Calculated properties

Mn8Al9Si7 (P4mm) | PBEsol+DMFT at 600 K with a fixed double counting | DMFT magnetic-ion character of the band-edge states (lesser of the two edge values, 0 if there is no gap or a broad band defines it) 0.0 % | average long-lived magnetic moment of the Mn atoms from DMFT 0.2 μ_B
CsCoH3 (P6_3/mmc) | PBEsol+DMFT at 600 K with a fixed double counting | DMFT magnetic-ion character of the band-edge states (lesser of the two edge values, 0 if there is no gap or a broad band defines it) 0.0 % | average long-lived magnetic moment of the Co atoms from DMFT 0.6 μ_B